- gaseous Cr(C2Me2)(CO)4⁺, doublet, cation of: (2-butyne)tetracarbonylchromium: r2SCAN-D4//ωB97X-D3(BJ) ΔE_elec (quartet − doublet) 0.79 eV
- gaseous CoCp(CO)(OH2)⁺, doublet, cation of: aqua(carbonyl)(cyclopentadienyl)cobalt: B2GP-PLYP-D3(BJ)//ωB97X-D3(BJ) (remark: spin-contaminated) ΔE_elec (quartet − doublet) 0.38 eV